Computed values

## aqueous-phase Al–O bond breaking by the H2PO4⁻ anion in aluminum silicate modeled by the Al(OH)2(H2O)-OSi(OH)3 cluster, 3 extra explicit H2O, [etchant] = 1 M, incoming ligand coordinates to the metal first
ωB97M-V/C-PCM//B3LYP-D4 results
remark: this method missed its lab check; in ωB97M-V/SMD it lies below a neighboring minimum, so is no barrier from that side; includes the metal's uptake of water; the metal may hold too few waters; forms with a further bridge, which can be much lower, were left out
ΔG of TS2 vs. separated reactants (H transfer, 25 °C): -36.5 kJ mol⁻¹

## clean silicon (001) 2×1 surface with one carbon atom in the nearest like top-layer site not bonded to the site, reaction Si2H6(g) → Si2H5* + H* (dissociative adsorption) at the two atoms of one dimer (bare Si and bare Si), 2.36 nm² surface cell
transition-state theory on rev-vdW-DF2//r2SCAN+rVV10 results
remark: r2SCAN+rVV10 missed its lab check on barriers
log k (base 10, s⁻¹) referenced to the adsorbed state, T = 800 °C: 11.1
log k (base 10, s⁻¹) referenced to the adsorbed state, T = 1000 °C: 11.3